Calculations on the gas-phase dissociative ionization e⁻ + PhOMe → Ph + OCH3⁺ (rearranged) + 2 e⁻ (parent molecule: anisole) with PBE0-D3(BJ)//ωB97X-D3(BJ) yield a thermodynamic threshold (T = 0 K) of 11.52 eV. Calculations on the TiF⁻ + Cl dissociation channel of electron attachment to an isolated TiFCl molecule with r²SCAN-D4//ωB97X-D3(BJ) (remark: not checked against measurements) yield a thermodynamic threshold (T = 0 K) of 4.26 eV. Calculations on the gas-phase dissociative electron attachment e⁻ + furan → C4H3O⁻ (SMILES [c]1ccoc1) + H with CCSD(T)//ωB97X-D3(BJ) (remark: not checked against measurements) yield a thermodynamic threshold (T = 0 K) of 3.46 eV. With r²SCAN-D4//ωB97X-D3(BJ), we obtain for the gas-phase ion-pair formation e⁻ + SnCl3(OEt) → SnCl3⁻ + OEt⁺ (rearranged) + e⁻ (remark: not checked against measurements) a thermodynamic threshold (T = 0 K) of 5.27 eV.